First-principles data

With PBEsol, we obtain for O diffusion along the Cu(111)/β-Si3N4(0001) coincidence interface (coincidence-site match of 9:1 surface cells, θ = 0°, Si3N4 strain -0.3%, -0.3%) (remark: the same calculation in r2SCAN missed its lab check; an idealized interface) an energy of the substitutional O above the most stable state of O there of 0.22 eV and an energy of the interstitial O above the most stable state of O there of 0.00 eV.

Calculations on O diffusion along the metastable form of the coincidence interface of Mo(110) with two sheets of graphene (cell matching 16:22, misorientation 6.2°, strain on graphene -0.1%/-2.6%) with r²SCAN+rVV10 (remark: the same calculation in r2SCAN missed its lab check; an idealized interface; the clean interface may be only metastable) yield an energy of the substitutional O above the most stable state of O there of 0.87 eV.

With RPBE, we obtain for diffusion of O along the Σ11 (332)[1-10] symmetric tilt GB in fcc Cu (remark: the same calculation in r2SCAN missed its lab check) an energy of the substitutional O above the most stable state of O there of 0.27 eV and an energy of the interstitial O above the most stable state of O there of 0.00 eV.

Calculations on O diffusion along the coincidence interface of Ru(0001) with O-terminated α-quartz SiO2(0001) (matched at 13:4 surface cells, rotated by 13.9°, SiO2 strained by -0.9% and -0.9%) with r2SCAN (remark: this method missed its lab check; an idealized interface) yield an energy of the substitutional O above the most stable state of O there of 1.21 eV.